{"formula": "uncovered (110) face of tungsten", "case": "surface W atom (bonded to 10 W, and to Ga of the adsorbate; level with the adsorbate-free surface's top heavy atom; one of 3 alike) beside reacted GaMe3 (split into CH3Ga (on W) and 2 × CH3 (on W)), adsorbed at a surface density of 0.88 × 10¹⁴ per cm²", "xc": "PBEsol ΔSCF on r2SCAN+rVV10 geometries", "remark": "its lab check passed, but had no case like this; other products may be lower", "binding energy E_b of the tungsten 4f7/2 level with respect to the Fermi energy after calibration to one experimental line [eV]": 31.04, "ΔE_B(W 4f7/2) relative to the substrate line [eV]": -0.35}